Computed values

r2SCAN+rVV10 gives the band of the Si-O stretch of OH bonded to Si (mixed with the motion of the slab's own bonds; Si-O stretch of O bonded to Mo and Si; the higher in wavenumber of 2 such; 4 modes per cell) at the reacting site after the step O-H* + O-MoOCl3* → (O)2MoOCl2* + HCl (earlier: MoOCl4 binds at O-H and loses Cl as HCl) on amorphous SiO2 slab bearing 4.1 OH per square nanometer of surface (slab model with a cell area of 1.5 nm²) (remark: such values missed their lab check in r2SCAN+rVV10; one small patch, and a learned potential made the glass; the product may have lower forms) a harmonic vibrational frequency of the band's lowest mode of 961 cm⁻¹, a harmonic wave number of the uppermost mode in the band of 1019 cm⁻¹, a harmonic wavenumber ν̃ probed by a surface-normal electric field of 1009 cm⁻¹ and a harmonic frequency for in-plane polarization of 998 cm⁻¹.